Simulation summary

Task: estimate the PBEsol ΔSCF on r²SCAN+rVV10 geometries result for a surface O atom (bonded to Si, and to Hf of the adsorbate; 0.3 Å below the adsorbate-free surface's top heavy atom) beside the adsorbed product of the step O-H* + HfCl4 → O-HfCl3* + HCl on silanol-terminated α-quartz SiO₂(0001) slab (geminal SiOH: 9.7 nm⁻²) (surface coverage 0.70 nm⁻²) (remark: its lab check passed, but had no case like this; the product may have lower forms).
Answer: O 1s core-electron binding energy (CEBE) from the adsorbate-free substrate's vacuum level on a scale anchored to one measured line 537.22 eV and XPS chemical shift of O 1s from the substrate component -0.76 eV